formula; symmetry; system; functional; remark; isotropic ⁶⁹Ga hyperfine coupling a [MHz]; axial ⁶⁹Ga hyperfine coupling b (A∥ = a + 2b) [MHz]
wurtzite gallium nitride; #186; Co_i center, charge +2, spin 3/2, about C3v symmetry, nucleus: Ga with 4 N at 1.90 to 2.02 Å and 1 Co at 2.58 Å, 2.58 Å from the atom with the most spin, mean of 3 alike; DD-PBE0 on HSE06 geometries; the isotropic part lacks core polarization; -5.22; 0.65
β-gallium oxide; -; V_Ga center, charge -1, spin 1, on the Ga site with 4 O at a mean 1.84 Å, about C2h symmetry, nucleus: Ga with 6 O at 1.92 to 2.09 Å, 1.97 Å from the atom with the most spin, mean of 4 alike; r2SCAN on HSE06 geometries; "the isotropic part lacks core polarization; in a test radical the isotropic part was over 25% off the all-electron value"; -45.8; -0.25